First-principles data

Calculations on the reaction O-H* + MoOCl4 → O-MoOCl3* + HCl at a full inhibitor layer of acetic acid (bound by AcOH + OH* → C2H3O2* + H2O; 5.4 per nm²), less one molecule per cell, on OH-terminated amorphous Al₂O₃ (7.2 OH nm⁻²) (1.11 nm² periodic slab model) with r2SCAN+rVV10 (remark: a surface atom is drawn up, over an unknown barrier; an unconfirmed saddle; one patch of a glass that a learned potential made; the reference layer relaxed to a lower form; the slab has a lower form) yield a transition-state Bader charge of the reacting O atom of -1.16 e, a transition-state Bader charge of the reacting H atom of 0.51 e, a transition-state Bader charge of the reacting Mo atom of 2.52 e and a transition-state Bader charge of the reacting Cl atom of -0.60 e.
With r2SCAN+rVV10, we obtain for the reaction Hf(NEtMe)4 → HfC12H32N4(H)* (in which the surface's O-H bond parts, with what it took from the surface in brackets; Hf(NEtMe)4 = tetrakis(ethylmethylamido)hafnium) at a full inhibitor layer of trimethoxy(propyl)silane (bound by Si(nPr)(OMe)3 + H* → SiC5H13O2* + CH4O; 2.5 per nm²), less one molecule per cell, on OH-terminated amorphous HfO₂ (6.7 OH nm⁻²) (1.19 nm² periodic slab model) (remark: one patch of a glass that a learned potential made) a transition-state Bader charge of the reacting O atom of -1.32 e, a transition-state Bader charge of the reacting H atom of 0.56 e, a transition-state Bader charge of the reacting Hf atom of 2.46 e and a transition-state Bader charge of the reacting N atom of -1.21 e.
With r2SCAN+rVV10, we obtain for the reaction Ru(cymene)(chd·H)* + H2 → RuH(cymene)(chd·H)* + H* (with that H on an atom that held the fragment) on methylated amorphous SiO2 (a model of SiOCH), with 2.8 Si-CH3 and 1.4 OH per nm², carrying the product of O-H* + Ru(cymene)(chd) → O-Ru(cymene)(chd·H)* (1.45 nm² periodic slab model) (remark: one patch of a glass that a learned potential made; the slab may have a lower form) a transition-state Bader charge of the reacting O atom of -1.57 e and a transition-state Bader charge of the reacting Ru atom of 0.86 e.
With r2SCAN+rVV10, we obtain for the reaction O-H* + Ru(tmm)(CO)3 → O-Ru(CO)3(tmm·H)* (Ru(tmm)(CO)3 = tricarbonyl(trimethylenemethane)ruthenium) at a full inhibitor layer of butanethiol (bound by BuSH + OH* → C4H9S* + H2O; 3.1 per nm²) on amorphous Ta2O5 with 4.7 OH per nm² (1.27 nm² cell) (remark: one patch of a glass that a learned potential made; the slab has a lower form) a transition-state Bader charge of the reacting O atom of -1.13 e, a transition-state Bader charge of the reacting H atom of 0.25 e, a transition-state Bader charge of the reacting Ru atom of 0.97 e and a transition-state Bader charge of the reacting C atom of -0.20 e.
With r2SCAN+rVV10, we obtain for the reaction [C2F3O2]* + Mo(CO)6 → [C2F3O2]Mo(CO)5* + CO at a full inhibitor layer of CF3COOH (bound by CF3COOH + NH2* → C2O2F3* + NH3; 3.4 per nm²) on amorphous Si3N4 with 4.3 NH2 and 4.3 NH per nm² (1.16 nm² cell) (remark: one patch of a glass that a learned potential made; the slab has a lower form) a transition-state Bader charge of the reacting O atom of -1.20 e, a transition-state Bader charge of the reacting Mo atom of 1.46 e and a transition-state Bader charge of the reacting C atom of 1.15 e.
With r2SCAN+rVV10, we obtain for the reaction [C2H3O2]* + Ru(tmm)(CO)3 → [C2H3O2]Ru(tmm)(CO)2* + CO (Ru(tmm)(CO)3 = tricarbonyl(trimethylenemethane)ruthenium) at a full inhibitor layer of acetic acid (bound by AcOH → C2H3O2* + ½ H2; 7.6 per nm²) on Ru (0001), bare (1.57 nm² periodic slab model) (remark: an unconfirmed saddle) a transition-state Bader charge of the reacting O atom of -1.24 e, a transition-state Bader charge of the reacting Ru atom of 0.92 e and a transition-state Bader charge of the reacting C atom of 1.13 e.
Calculations on the reaction Mo(CO)5* + H2 → Mo(CO)5(H2) (which leaves the surface) on amorphous TiO₂ substrate (OH coverage 4.1 nm⁻²) on which Mo(CO)₆ has reacted to give surface-bound Mo(CO)₅ and free CO (1.46 nm² periodic slab model) with r2SCAN+rVV10 (remark: one patch of a glass that a learned potential made) yield a transition-state Bader charge of the reacting O atom of -1.19 e and a transition-state Bader charge of the reacting Mo atom of 1.42 e.